DFT results

[r2SCAN meta-GGA] MgTi2In2 intermetallic (P4/mbm, No. 127): theoretical E_gap = 0.00 eV
[r2SCAN meta-GGA] barium cobalt phosphide (Ba2Co5P4) (C2/m, No. 12): Co–P nearest-neighbor distance = 2.16 Å, Ba–P nearest-neighbor distance = 3.23 Å